Calculated properties

| compound | symmetry | functional | reflectance (λ = 450 nm) [%] | reflectance (λ = 550 nm) [%] | reflectance (λ = 633 nm) [%] | reflectance (λ = 650 nm) [%] |
|---|---|---|---|---|---|---|
| AgPdYLa | Amm2, orthorhombic | DFT-r2SCAN | 43 | 48 | 48 | 48 |